DFT results

Crystal  Case  Theory  Remark  Intensity-weighted harmonic frequency ΣI_iω_i/ΣI_i [1/cm]
hydroxylated α-cristobalite SiO2(101) (single silanols, 4.9 OH/nm²)  band of the rock of CH3 bonded to Si (mixed with the antisymmetric Si-C stretch of CH3 bonded to Si; the 2nd highest in wavenumber of 3 such; 2 modes per cell) at the reacting site after the step O-H* + SiMe3(NMe2) → O-SiMe3* + HNMe2, 1.6 nm² surface cell  rev-vdW-DF2  such values missed their lab check in r2SCAN+rVV10; the product may have lower forms  751